polar HfO2 with an O3c vacancy next to Sc and La (Δμ(O) = −2 eV) | VASP (PBEsol, Makov-Payne) (remark: Fermi level 2 eV below the conduction edge) | formation energy E_f: 2.35 eV